Simulation summary

Task: estimate the SevenNet-0 (machine-learned potential) result for Cu2 Ni1 Ti1 (space group #11) (remark: doubtful: it relaxed to a cell whose proportions differ from the given one's by over 8%).
Answer: bulk modulus K 136 GPa

Task: estimate the r²SCAN+D3(BJ) result for Se (space group #15) (remark: doubtful: it relaxed to a cell whose proportions differ from the given one's by over 8%).
Answer: bulk modulus K 14 GPa
Measurements on Se (P3121) find a bulk modulus of 9.097 GPa.

Q: What does rVV10 give for Nb1 Pt1 S8 Sn2 (space group #10)?
A: The bulk modulus K is 39 GPa.

Q: What does DFT (PBEsol) give for YMn3Al4O12 (space group Im-3) (remark: not the ground state)?
A: The bulk modulus K is 224 GPa.